SiBr2 (silicon dibromide) in Pnma, No. 62 was studied in optB86b-vdW, where its crystal density equals 3.34 g/cm³ and its energy above the convex hull of competing phases equals 27 meV atom⁻¹.
B2O3 (boron oxide) in P3121, No. 152 was studied in r²SCAN, where its crystal density equals 3.24 g/cm³ and its E_coh equals 6.65 eV/atom. When B2O3 (amorphous, vitreous) is measured, the density is 1.844 g/cm³ (298 K). When B2O3 (phase not stated) is measured, the cohesive energy is 748.81 kcal/mol (single crystal, 0 K).
Within r²SCAN, perovskite-type Rh3NdB is found to have a crystal density of 10.18 g/cm³, an energy above the convex hull of competing phases of -47 meV atom⁻¹ and an electronic density of states at the Fermi level N(EF) of 0.52 per eV per atom.
CeNaKTeO6 in R3, No. 146 was studied in r2SCAN+rVV10, where its crystal density equals 4.61 g/cm³, its energy above the convex hull of competing phases equals 122 meV atom⁻¹ and its E_coh equals 4.76 eV/atom.